DFT results

Within PBE, Fe$_2$HfO$_6$Pb (space group No. 146) (remark: doubtful) is found to have a harmonic mean of the directional hole effective masses of 1.772 m0.